Calculated properties

Ba3Pb2O3 [P4/nmm, #129] by r²SCAN+rVV10 → bulk modulus B_0 64 GPa
Y23AgAl8O48 [Pm, #6] by r2SCAN → ΔE_f -3.60 eV atom⁻¹